Task: estimate the ωB97M-V//ωB97X-D3(BJ) result for the gas-phase dissociation HfF4(OH2)⁺ (in loosely held pieces) → HfF4⁺ + H2O (remark: not checked against measurements; DFT may falsely share the charge between the ion's pieces).
Answer: energy change on dissociation at 0 K 2.84 eV

Task: estimate the harmonic transition-state theory on optB88-vdW//rev-vdW-DF2 result for breaking of the N–O bond of surface-bound NO, giving N* and O*, on Mo(110) predosed to 10.7 O per nm² (1.12 nm² cell) (remark: the same calculation in rev-vdW-DF2 missed its lab check on clean surfaces' barriers; the layer rearranges into a higher form than its reference, and a lower one may exist; the layer has a lower arrangement that the search missed; the barrier may be too high, as the path starts above the reactants' lowest state; no saddle was found on the path).
Answer: base-10 logarithm of the forward reaction rate constant in s⁻¹ at 200 °C 9.3, base-10 logarithm of the forward reaction rate constant in s⁻¹ at 300 °C 10.0, base-10 logarithm of the forward reaction rate constant in s⁻¹ at 400 °C 10.6 and log10 of the backward rate constant in site⁻¹ s⁻¹ at 300 °C and unit coverages -17.5

Task: estimate the rev-vdW-DF2 result for CHCHCCH* on the Si-terminated hexagonal MoSi2(10-11) surface.
Answer: net Bader charge of the adsorbate -2.81 e, ΔΦ_ads at an area of 1.07 nm² per adsorbate -0.62 eV and highest harmonic vibrational frequency of the adsorbate 3021 1/cm

Task: estimate the ωB97M-V without VV10//ωB97X-D3(BJ) result for gaseous OsO2 (name: osmium dioxide) (remark: not checked against measurements).
Answer: electronic contribution to the mean static polarizability 6.55 Å3

Q: What does r²SCAN+rVV10 give for a freestanding (011)-oriented Hf0.5Zr0.5O2 thin film 8 cation layers thick, cut from the ferroelectric orthorhombic Pca2_1 phase (polar axis c, Hf and Zr in alternate planes, 1×2 cell, with 3 × (F⁻ added on the positive face and O replaced by F on the negative face) per 75 Å² cell) (remark: not checked against measurements)?
A: The mean bond length of F bound to 1 cation (at the polarization's positive face) is 1.92 Å, the mean Bader charge of F bound to 1 cation (at the polarization's positive face) is -0.71 e, the average bond length of 2-fold coordinated F at the positive polar surface is 2.18 Å, the mean Bader charge of 2-coordinate fluorine at the positively polarised face is -0.78 e, the average bond length of 2-fold coordinated O at the positive polar surface is 2.00 Å and the mean Bader charge of 2-coordinate oxygen at the positively polarised face is -1.27 e.

Task: estimate the r²SCAN result for Ga0.75Sc0.25N (wurtzite), B content 2.08% of cation sites (stress-free, one quasi-random Ga35Sc12BN48 cell, uniform polarization reversal through the layered hexagonal structure) (remark: not checked against measurements).
Answer: switching barrier Eb 270.0 meV per formula unit and ΔE between final and initial polarization states, E_final − E_initial, with dopants kept on their original sites -0.3 meV per formula unit

Q: What does rev-vdW-DF2 give for adsorbed SiH3SiH2 on the silicon-terminated (111) surface of CoSi2 already bearing 3.6 CO per square nanometer (1.12 nm² cell)?
A: The shortest Si–Co bond length between adsorbate and surface is 2.37 Å, the shortest bond between an Si atom of the adsorbate and an Si atom of the surface is 2.83 Å, the max. Si-H bond length (adsorbate) is 1.51 Å and the length of the Si–Si bond in the adsorbed state is 2.38 Å.

Q: What does r²SCAN+rVV10 give for nitrogen at the coincidence interface joining Cu(111) to a graphene bilayer (one solute atom per 0.66 nm², matched at 12:13 surface cells, rotated by 16.1°, graphene strained by -1.5% and -1.5%) (remark: the same calculation in r2SCAN missed its lab check; an idealized interface, with no sites tried inside the graphene)?
A: The free-surface minus interface segregation energy per solute atom (Rice-Wang, negative = embrittling), with the solute on the Cu fracture surface is -0.15 eV and the change in ideal work of separation per area, solute remaining on the Cu surface is -0.04 J/m².

Task: estimate the PBEsol on rescaled r²SCAN geometries result for a free-standing 1.43 nm thick (100) film of Cu (Fm-3m) (8 atomic layers, 300 K, current along [011]) (remark: not checked against measurements).
Answer: G_ball/W (ΔEF = -0.2 eV) 20.3 G₀/nm, G_ball/W (ΔEF = -0.1 eV) 20.6 G₀/nm, G_ball/W (ΔEF = +0.1 eV) 21.3 G₀/nm and G_ball/W (ΔEF = +0.2 eV) 21.7 G₀/nm

Q: What does LAK on r²SCAN geometries give for a Ga atom (bonded to 4 O; 3.51 Å from the defect) at an O vacancy holding one H (charge -1; as H on metal; the missing O was bonded to 1 Ga and 2 Zn; nearest metals Ga at 1.8 Å, Zn at 2.1 Å, Zn at 2.6 Å, In at 2.9 Å and Ga at 3.1 Å) in low-density a-InGaZnO4 model with ρ = 5.53 g·cm⁻³ (remark: such values missed their lab check; a learned potential made the glass; the structure isn't a minimum in HSE06; it may ionize in a larger cell; metals trap two of the electrons, and in HSE06 such forms are almost never as stable as charge +1; includes a lasting rearrangement of the glass)?
A: The nuclear quadrupole coupling constant C_Q of ⁷¹Ga is -20.4 MHz.

Task: estimate the r²SCAN-D4//ωB97X-D3(BJ) result for the gas-phase dissociative electron attachment e⁻ + N2H2 → N2H + H⁻ (parent molecule: diazene) (remark: not checked against measurements).
Answer: minimum energy thermochemically required for the reaction at 0 K 1.75 eV

Task: estimate the r²SCAN-D4/SMD//B3LYP-D4 result for the conversion of HF and SiH2(OH)(AsH2) to SiH2F(OH) and AsH3 in an aqueous medium (undissociated molecules at 1 mol/L in pure water, no explicit solvent) (remark: checked against only a few measurements; the continuum hydrates HF too weakly).
Answer: ΔG_rxn at 25 °C -114.0 kJ/mol

Task: estimate the r²SCAN-D4//ωB97X-D3(BJ) result for electron-attachment-induced NH3 loss from gas-phase AgCl(NH3) giving AgCl⁻ (remark: not checked against measurements).
Answer: minimum energy thermochemically required for the reaction at 0 K -0.30 eV

Q: What does r²SCAN give for a vacancy of F next to interstitial H in CaF2 (Fm-3m) (charge 0) (remark: such values missed their lab check, which had only other elements; the H fills the vacancy)?
A: The initial-state Ca 2p core-level binding-energy shift relative to the perfect crystal, averaged over 4 atoms 2.4 Å from the defect center is -0.03 eV, the initial-state F 1s core-level binding-energy shift relative to the perfect crystal, averaged over 6 atoms 2.7 Å from the defect center is 0.03 eV and the initial-state F 1s core-level binding-energy shift relative to the perfect crystal, averaged over 5 atoms 3.8 Å from the defect center is 0.00 eV.

Q: What does HSE06 on r²SCAN geometries give for a Ga atom (bonded to 4 O; 3.95 Å from the defect) at interstitial H (charge -1; as a hydroxyl; nearest metals Ga at 2.5 Å, Zn at 2.6 Å, Zn at 2.6 Å, In at 2.6 Å and Zn at 2.7 Å) in a-In–Ga–Zn–O with cation ratio In:Ga:Zn = 1:1:4 (remark: such values missed their lab check; a learned potential made the glass; it may ionize in a larger cell; metals trap two of the electrons, and in HSE06 such forms are almost never as stable as charge +1)?
A: The nuclear quadrupole coupling constant C_Q of ⁷¹Ga is -10.3 MHz.

Q: What does r²SCAN+rVV10 give for tricarbonyl(trimethylenemethane)ruthenium adsorbed on a full inhibitor layer of trimethoxy(propyl)silane (bound by Si(nPr)(OMe)3 + H* → SiC5H13O2* + CH4O; 2.0 per nm²), less one molecule per cell, on a-TiO2 with a surface OH coverage of 4.1 per nm² (1.46 nm² cell) (remark: not checked against measurements; one patch of a glass that a learned potential made)?
A: The molecular adsorption energy (negative if bound) is -0.82 eV.

Q: What does r²SCAN+rVV10 give for rs-AlN with 4.17 cation% Sc (stress-free, one quasi-random Al46Sc2N48 cell) (remark: this method missed its lab check)?
A: The energy above the wurtzite phase is 278.0 meV per formula unit.

Q: What does HSE06 on r²SCAN geometries give for an In atom (bonded to 4 O and 1 H; to 5 O without the defect; 2.09 Å from the defect) at an O vacancy holding two H (charge 0; as two H on metals; the missing O was bonded to 2 In and 2 Ga; nearest metals Ga at 1.7 Å, Ga at 2.2 Å, In at 2.4 Å, In at 2.4 Å and Zn at 3.6 Å) in a-In–Ga–Zn–O with cation ratio In:Ga:Zn = 4:2:3 (remark: such values missed their lab check, which had only other elements; a learned potential made the glass)?
A: The ¹¹⁵In nuclear quadrupole coupling constant (C_Q) is -76 MHz.

Q: What does rev-vdW-DF2 give for the ring-opening step cyclo[C(CC)CCCCHCH]* -> CCHCHC(CC)CC* on the Ru(10-11) surface (remark: this method missed its lab check)?
A: The barrier height from the adsorbed reactant to the transition state is 0.78 eV.

Q: What does HSE06 on r²SCAN+rVV10 geometries give for 2H-MoS2 (space group P63/mmc) doped with 2.3×10²¹ cm⁻³ vanadium occupying 12.5% of the molybdenum sites (bulk layered crystal, periodic array of neutral dopants, at the undoped r2SCAN+rVV10 lattice, no spin-orbit coupling) (remark: not checked against measurements)?
A: The free holes per dopant is 1 and the computed EC − EV of the undoped host is 1.489 eV.

Q: What does r²SCAN+rVV10 give for a single Rh adatom at a B-type step on Rh(111) with Zn in every other edge site (remark: this method missed its lab check on barriers; the adatom is metastable, as it's lower once it enters or rearranges the surface; the slab's magnetism may be an artefact; the added element's arrangement is assumed)?
A: The energy barrier for adatom hops across the upper terrace is 0.208 eV, the diffusion barrier for hopping along the lower step edge is 0.544 eV, the step-descent barrier by hopping, from the upper step edge is 0.894 eV, the Schwoebel barrier for hopping over the step edge (descent saddle less terrace saddle) is 0.763 eV, the interlayer diffusion barrier by the exchange (push-out) mechanism, from the upper step edge is 0.243 eV and the ESB for descent by exchange (descent transition state relative to terrace transition state) is 0.112 eV.

Q: What does scalar-relativistic Hartree-Fock give for an isolated system of one neutral hydrogen atom and one neutral hafnium atom (lowest electronic state found, head-on collision, by centre-of-mass energy) (remark: not checked against measurements)?
A: The classical turning point at 300 eV is 0.3649 Å, the classical turning point at 1000 eV is 0.221 Å and the classical turning point at 3000 eV is 0.1273 Å.

Q: What does r²SCAN+rVV10 give for single Fe atom on free-standing ML 1H-MoS2 with one empty S column (where it lands, in a periodic sheet of 79 atoms)?
A: The highest occupied level relative to vacuum on the atom side is -5.14 eV and the lowest unoccupied eigenvalue aligned to the electrostatic vacuum potential on the atom's side is -4.61 eV.

Q: What does r²SCAN+rVV10 give for one Bi atom on free-standing graphene with a divacancy whose 4 rim atoms are replaced by N and O in turn (remark: not checked against measurements; the highest hop lies on one face, not in the crossing)?
A: The penetration barrier through the sheet from the landing site is 1.57 eV.

Task: estimate the PBE0-D3(BJ)/SMD//B3LYP-D4 result for Si-Si bond cleavage in Si(OH)2F-SiH3 (a cluster model of silicon) by F⁻ in aqueous solution (3 further explicit waters, etchant at 1 mol/L, associative path) (remark: this method missed its lab check).
Answer: Gibbs energy change ΔG for forming the prereaction complex from the separated reactants at 25 °C 9.3 kJ/mol, activation free energy from the separated reactants to the first transition state (Si–F bond formation) at 25 °C 24.1 kJ/mol, G_rel of the 1st intermediate (adduct, T = 25 °C, referenced to separated reactants) 4.0 kJ/mol, ΔG(TS2, Si–Si cleavage) vs. separated reactants at 25 °C 54.3 kJ/mol, Gibbs energy of the 2nd intermediate with respect to the infinitely separated reactants at 25 °C (bond ruptured, new group attached to the centre) 24.7 kJ/mol and G(product complex) − G(separated reactants) at 25 °C -88.6 kJ/mol

Q: What does rev-vdW-DF2 give for the reaction CH3CH(CH2)NC(CH3)N* → CH3C(N)NCH(CH2)CH2* + H* on Al/Co-terminated CoAl(110) (remark: this method missed its lab check)?
A: The barrier height from the adsorbed reactant to the transition state is 1.05 eV.

Q: What does r²SCAN give for InAs (F-43m) with Se on 6.25% of the As sites (1.1×10²¹ cm⁻³) (periodic array of neutral dopants, at the undoped r2SCAN+rVV10 lattice) (remark: not checked against measurements)?
A: The SOC correction to EF − EC in a rigid-band model of the pristine host at equal electron density is -0.004 eV.

Task: estimate the r²SCAN result for an O atom (neighbours Zn at 1.93 Å (which has 4 O), In at 2.14 Å (6 O), In at 2.15 Å (5 O); 5.01 Å from the defect) at an O vacancy holding two H (charge +1; as two H on metals; the missing O was bonded to 4 Zn; nearest metals Zn at 1.8 Å, Zn at 2.1 Å, Zn at 2.5 Å, Zn at 2.8 Å and Ga at 3.4 Å) in a-In–Ga–Zn–O with cation ratio In:Ga:Zn = 1:3:6 (remark: a learned potential made the glass; the structure isn't a minimum in HSE06; this form is never the stable one in HSE06).
Answer: ¹⁷O isotropic hfcc -19.1 MHz, ¹⁷O hyperfine coupling Axx (smallest-magnitude principal value) 6.6 MHz, intermediate-magnitude principal value of the ¹⁷O hyperfine tensor 7.0 MHz and largest-magnitude ¹⁷O A-tensor principal component -71.0 MHz

Task: estimate the r²SCAN + harmonic transition-state theory result for H migration by the interstitial mechanism in Ni3Si (Pm-3m) (no tunneling) (remark: not checked against measurements).
Answer: DD/DH at 100 °C 0.87, DD/DH at 400 °C 0.79 and DD/DH at 800 °C 0.74

Q: What does PBEsol on r²SCAN geometries give for the I2 stacking fault on (0001) in a random wurtzite Ga0.833Sc0.167N alloy (without segregation) (remark: the same calculation in r2SCAN missed its lab check)?
A: The stacking fault energy is 128 mJ/m².

Q: What does rev-vdW-DF2 give for a 5-atom Ni cluster on graphene (unreacted with the surface) (remark: the same calculation in r2SCAN+rVV10 missed its lab check)?
A: The energy of the heaped or upright form less the flat-lying form is -0.95 eV.

Q: What does r²SCAN-D4/SMD//B3LYP-D4 give for the Si(OH)3-SnH3 + CH3C(O)OOH reaction in water (Si-Sn bond oxidation, cluster model of SiGeSn) (3 further explicit waters, etchant at 1 mol/L, multistep oxidation) (remark: this method missed its lab check)?
A: The overall free-energy barrier ΔG‡ (25 °C, largest climb from the reactants or any earlier minimum) is 64.2 kJ/mol and the lg(k/s⁻¹) per bond from Eyring theory at 25 °C and c(etchant) = 1 mol/L is 1.6.